Calculated properties

La<sub>2</sub>SnO<sub>5</sub> (C2/m)
functional: PET-MAD, harmonic, on a structure that the potential relaxed and DFT didn't
minimum optical mode frequency at Γ from a machine-learning force field (MLFF, imaginary modes negative): 95 cm-1
ω<sub>max</sub>(Γ) (MLIP, no LO-TO splitting): 608 cm-1
lowest cell-doubling zone-boundary phonon frequency (MLIP, imaginary modes shown as negative): 45 cm-1
most negative phonon frequency (MLIP, 0 if no imaginary modes): 0 cm-1
MLIP maximum phonon frequency: 622 cm-1
average vibrational frequency calculated with a machine-learned force field: 295 cm-1

FeInO3 (Pna21)
functional: HSE06
computed bandgap: 3.40 eV

CaScCF (P4/mmm)
functional: r2SCAN
cell volume per atom: 13.9 Å3/atom

NbSbSe<sub>4</sub> (C2/c)
functional: r²SCAN+rVV10
enthalpy of formation: -0.59 eV atom⁻¹

Ge<sub>7</sub>O<sub>23</sub>H<sub>18</sub> (R3)
functional: HSE06+D3
computed bandgap: 5.41 eV

Cs<sub>2</sub>TiS<sub>3</sub> (201) (Cmcm)
functional: r²SCAN+rVV10
surface energy γ: 0.30 J/m^2

CuAu2GeP2 (Pc)
functional: r²SCAN+rVV10
calculated density: 9.09 g/cm3
ΔE vs. competing phases: 90 meV per atom
cohesive energy: 3.87 eV atom⁻¹
DOS(E<sub>F</sub>): 0.19 per eV per atom

NbOF (P4/mmm)
functional: r2SCAN
enthalpy of formation: -2.77 eV atom⁻¹